First-principles data

Q: What does PET-OMAD-S (machine-learned potential) give for Sr₃MgGe₂ (Pn3̄m) (remark: doubtful: the cell and its end members may not have kept one structure)?
A: The mixing energy relative to Mg₂Ge and Sr₂Ge in the Fm3̄m structure is 81.43 meV/atom.